First-principles data

* B2Ir2Pr [Fddd]: r²SCAN wavelength of the dip in R(λ) 700 nm, dip reflectance 35 %
* YAgSnS3 [Pnma]: r2SCAN shifted to the HSE06 gap long-wavelength refractive index 2.83, clamped-ion dielectric permittivity ε(∞) 7.99, index of refraction at 589 nm 3.24, zero-frequency electronic birefringence Δn(0) 0.204, birefringence (λ = 589 nm) 0.427, direct absorption edge (α = 1 μm⁻¹) 1.95 eV
* ordered Ba0.5Sr0.5Au2 [Immm]: r²SCAN density of states at the Fermi energy 0.28 per eV per atom
* Cl8H2IrK [P-1]: r2SCAN+rVV10 shifted to the HSE06 gap long-wavelength refractive index 2.44, clamped-ion dielectric permittivity ε(∞) 5.93, index of refraction at 589 nm 1.89, zero-frequency electronic birefringence Δn(0) 0.441, birefringence (λ = 589 nm) 1.552, direct absorption edge (α = 1 μm⁻¹) 1.18 eV